{"compound": "Rh", "space_group": "Fm-3m", "system": "in shear on (001) along [110], other stresses relaxed", "method": "RPBE", "remark": "not checked against measurements; in r2SCAN an instability sets in before the peak", "engineering shear strain at the peak stress [%]": 18.6}
{"compound": "Ni3Al", "space_group": "Pm-3m", "system": "L12 structure, in shear on (111) along [11-2], other stresses relaxed", "method": "r²SCAN", "remark": "not checked against measurements; in PBEsol an instability sets in before the peak", "engineering shear strain at the peak stress [%]": 15.2}
{"compound": "Ge3N4", "space_group": "P63/m", "system": "β-Si3N4-type structure, in shear on (01-10) along [0001], other stresses relaxed", "method": "r²SCAN", "remark": "not checked against measurements", "engineering shear strain at the peak stress [%]": 21}
{"compound": "Pt2Si", "space_group": "I4/mmm", "system": "in shear on (011) along [11-1], other stresses relaxed", "method": "PBEsol", "remark": "not checked against measurements; the crystal gives way abruptly", "engineering shear strain at the peak stress [%]": 5.2}
{"compound": "BAs", "space_group": "F-43m", "system": "in shear on (001) along [100], other stresses relaxed", "method": "r²SCAN", "remark": "not checked against measurements", "engineering shear strain at the peak stress [%]": 37.2}
{"compound": "RuSi", "space_group": "Pm-3m", "system": "in shear on (123) along [11-1], other stresses relaxed", "method": "PBEsol", "remark": "not checked against measurements; in r2SCAN an instability sets in before the peak", "engineering shear strain at the peak stress [%]": 24.5}
{"compound": "GaP", "space_group": "F-43m", "system": "in shear on (111) along [1-10], other stresses relaxed", "method": "RPBE", "remark": "not checked against measurements", "engineering shear strain at the peak stress [%]": 31.5}
{"compound": "AuAl2", "space_group": "Fm-3m", "system": "fluorite-type structure, in shear on (111) along [11-2], other stresses relaxed", "method": "PBEsol", "remark": "not checked against measurements; in r2SCAN an instability sets in before the peak", "engineering shear strain at the peak stress [%]": 26.9}
{"compound": "MgF2", "space_group": "P42/mnm", "system": "rutile-type structure, in shear on (010) along [001], other stresses relaxed", "method": "RPBE", "remark": "not checked against measurements", "engineering shear strain at the peak stress [%]": 33.3}
{"compound": "NiAl", "space_group": "Pm-3m", "system": "in shear on (112) along [11-1], other stresses relaxed", "method": "r²SCAN", "remark": "not checked against measurements; in r2SCAN an instability sets in before the peak", "engineering shear strain at the peak stress [%]": 31.5}
{"compound": "Ti5Si3", "space_group": "P63/mcm", "system": "Mn5Si3-type structure, in shear on (01-10) along [2-1-10], other stresses relaxed", "method": "RPBE", "remark": "not checked against measurements", "engineering shear strain at the peak stress [%]": 28}
{"compound": "CeO2", "space_group": "Fm-3m", "system": "fluorite-type structure, in shear on (001) along [100], other stresses relaxed", "method": "PBEsol", "remark": "not checked against measurements; in r2SCAN an instability sets in before the peak", "engineering shear strain at the peak stress [%]": 42}
{"compound": "MoP", "space_group": "P-6m2", "system": "WC-type structure, in shear on (0001) along [1-100], other stresses relaxed", "method": "PBEsol", "remark": "not checked against measurements", "engineering shear strain at the peak stress [%]": 17.5}
{"compound": "In", "space_group": "I4/mmm", "system": "body-centred tetragonal structure, in shear on (011) along [1-11], other stresses relaxed", "method": "PBEsol", "remark": "not checked against measurements; in r2SCAN the structure is unstable, or nearly so, even before it's strained; so low a stress is rough, and there may be a later peak; the functionals may not fail in the same way; earlier instabilities weren't tested", "engineering shear strain at the peak stress [%]": 17.5}
{"compound": "PtAl2", "space_group": "Fm-3m", "system": "fluorite-type structure, in shear on (111) along [1-10], other stresses relaxed", "method": "PBEsol", "remark": "not checked against measurements; in r2SCAN an instability sets in before the peak", "engineering shear strain at the peak stress [%]": 11.3}
{"compound": "TiSi2", "space_group": "Cmcm", "system": "C49 structure, axes a < c < b, in shear on (010) along [100], other stresses relaxed", "method": "PBEsol", "remark": "not checked against measurements; in r2SCAN an instability sets in before the peak", "engineering shear strain at the peak stress [%]": 22.8}